DFT results

Calculations on InAs (indium arsenide) in F-43m, No. 216 (in hydrostatic tension) with RPBE yield a mean stress σm in hydrostatic tension at 0.8% mean normal strain of 0.97 GPa, a mean stress σm in hydrostatic tension at 2% mean normal strain of 2.23 GPa, a mean stress σm in hydrostatic tension at 4% mean normal strain of 3.83 GPa, a mean stress σm in hydrostatic tension at 6% mean normal strain of 4.95 GPa, a mean stress σm in hydrostatic tension at 8% mean normal strain of 5.67 GPa and a mean stress σm in hydrostatic tension at 10% mean normal strain of 6.11 GPa.